| compound | space group | case | method | result |
|---|---|---|---|---|
| tetragonal BiZnNaSb | I4/mmm, no. 139 | - | r²SCAN+SOC | density of electronic states g(E) within roughly 0.2 eV on either side of the Fermi level 0.399 states/eV per atom |
| trigonal WTa$_2$Hf$_3$N$_6$ | P3m1, no. 156 | [11-20] axis strained uniaxially by +3% | DFT-PBEsol | cell volume per atom 10.9 Å3/atom |